crystal; case; method; ¹⁴N Fermi contact hyperfine constant [MHz]; nitrogen-14 anisotropic hyperfine parameter (A∥ − a)/2 [MHz]; C_Q(¹⁴N) [MHz]; atomic spin population (Voronoi partitioning) [electrons]
w-AlN; C dopant on a N site next to the N vacancy (C_N–V_N), charge -1, spin 1/2, about Cs symmetry, nucleus: N with 4 Al at 1.87 to 1.89 Å, 4.49 Å from the atom with the most spin; PBEsol on HSE06 geometries; 24.1; 2.32; -0.07; 0.055